solid Ga(C7H14NOS)3 (C7H14NOS has SMILES CC(C)N(C(=O)[S-])C(C)C), molecular solid in P-1, primitive cell of 2 formula units, assumed to pack like the corresponding indium compound / rev-vdW-DF2 / average length of the Ga–O bonds: 2.287 angstrom / average length of the Ga–S bonds: 2.344 angstrom / closest intermolecular O···H contact: 2.30 angstrom / min. intermol. H-H dist.: 2.18 angstrom / closest intermolecular C···H contact: 2.78 angstrom / closest intermolecular Ga···C contact: 4.04 angstrom
bare Mo(110), band of the scissor of CH2 bonded to three Mo (one mode per cell) at the reacting site after the step Me* → CH2* + H* (earlier: Me is adsorbed alone), 1.1 nm² cell / DFT (PBEsol) (remark: such values missed their lab check in r2SCAN+rVV10; the product may have lower forms) / ν̃_harm: 1397 cm^-1